Calculated properties

SevenNet-l3i5+D3(BJ) (machine-learned potential) gives InGaS3 (space group Cmc21) (+2.4% biaxial strain in the (010) plane) a strain energy Es of 9.123 meV/atom and a mean biaxial stress (tension positive) of 2.691 GPa.